Simulation summary

crystal & symmetry & system & method & remark & surface energy γ [J m-2] \\
\hline
CoPTe & P213 & (001) surface, 11.5 Å film & WC & doubtful: it includes the strain energy of another functional's geometry & 1.02 \\
(110)-oriented PdZn8 surface & I4/mmm & 11.5 Å film & r2SCAN meta-GGA & - & 1.19 \\
(100)-oriented LaNiRuGe2 surface & I-4m2 & 12.2 Å film & optB88-vdW & doubtful: it includes the strain energy of another functional's geometry & 1.53 \\
(11-20)-oriented SrMgZn2Si2 surface & P-3m1 & 6.3 Å film & WC & doubtful: it includes the strain energy of another functional's geometry & 1.05 \\
(100)-oriented MoCoNi2 surface & I4/mmm & 3.5 Å film & DFT (PBEsol) & - & 2.96 \\
(100)-oriented orthorhombic perovskite NaOsO3 surface & - & 8.0 Å film & HSE06 hybrid DFT & doubtful: it includes the strain energy of another functional's geometry & 1.14 \\
(10-11)-oriented AlB2-type ZrB2 surface & - & 6.5 Å film & HSE06 hybrid DFT & doubtful: it includes the strain energy of another functional's geometry & 3.09 \\
(010)-oriented CsTlTeSe2 surface & C2/m & 8.1 Å film & DFT (PBEsol) & - & 0.24 \\
(110)-oriented NiAlGe surface & F-43m & 5.9 Å film & r2SCAN meta-GGA & - & 1.52 \\
(100)-oriented K2MgSnTe4 surface & I-42m & 12.8 Å film & SOGGA & - & 0.22 \\
(010)-oriented Ba2GeO2Te2 surface & P21/m & 12.8 Å film & PET-OMAD-S (machine-learned potential) & - & 0.24 \\
(110)-oriented CaLa2Pd surface & Pnma & 9.0 Å film & DFT (PBEsol) & - & 1.03 \\
FeSbTe & P21/c & (001) surface, 5.9 Å film & PBEsol+SOC & - & 0.75 \\
(10-10)-oriented Co5Pd surface & P-3m1 & 8.8 Å film & DFT-LDA & doubtful: it includes the strain energy of another functional's geometry & 2.85 \\
(100)-oriented BaAu2InBi surface & I-4m2 & 9.4 Å film & HSE06 hybrid DFT & doubtful: it includes the strain energy of another functional's geometry & 0.56 \\
(11-20)-oriented BaIr surface & R-3m & 4.4 Å film & DFT (PBEsol) & - & 0.77 \\
(010)-oriented InAl4As3Sb2 surface & Cm & 6.3 Å film & HSE06 hybrid DFT & - & 0.68 \\
(001)-oriented Ca2NF surface & Fd-3m & 7.4 Å film & DFT (PBEsol) & - & 0.66 \\
(100)-oriented Sc3Zn7Ga2 surface & C2/m & 4.2 Å film & HSE06 hybrid DFT & doubtful: it includes the strain energy of another functional's geometry & 1.07 \\
(010)-oriented BiTaO4 surface & Cm & 3.9 Å film & WC & doubtful: it includes the strain energy of another functional's geometry & 0.60 \\
(110)-oriented Mg3La4Co2 surface & P2/m & 13.2 Å film & r2SCAN meta-GGA & - & 0.85 \\
KTaO3 & R-3 & (11-20) surface, 10.9 Å film & vdW-DF-C09 & doubtful: it includes the strain energy of another functional's geometry & 0.76 \\
(311)-oriented PtGe2 surface & Fm-3m & 9.0 Å film & r2SCAN+SOC & - & 0.93 \\
(100)-oriented UBN surface & Cmcm & 5.3 Å film & r2SCAN+SOC & doubtful: it includes the strain energy of another functional's geometry & 2.65 \\
(100)-oriented CdHg2SeTe2 surface & Imm2 & 4.5 Å film & DFT-LDA & doubtful: it includes the strain energy of another functional's geometry & 0.26 \\
(100)-oriented Ta4Pt surface & I4/m & 10.6 Å film & TM & doubtful: it includes the strain energy of another functional's geometry & 2.96 \\
(11-20)-oriented LiTiTe2 surface & P-3m1 & 9.7 Å film & DFT (PBEsol) & - & 0.51 \\
(100)-oriented MgSO4 surface & I-4 & 10.4 Å film & PET-OMAD-S (machine-learned potential) & - & 0.41 \\
(10-10)-oriented LiLaAg2P2 surface & P-3m1 & 14.8 Å film & PET-OMAD-S (machine-learned potential) & - & 1.09 \\
(110)-oriented VRu3Si2 surface & P4/mmm & 8.2 Å film & DFT (PBEsol) & - & 2.22 \\
(0001)-oriented 1T-Li2NiO2 surface & - & 4.9 Å film & LDA+U+SOC & doubtful: it includes the strain energy of another functional's geometry & 0.57 \\
(0001)-oriented D019 MoCo3 surface & P63/mmc & 4.0 Å film & MACE-MPA-0 (machine-learned potential) & - & 2.41 \\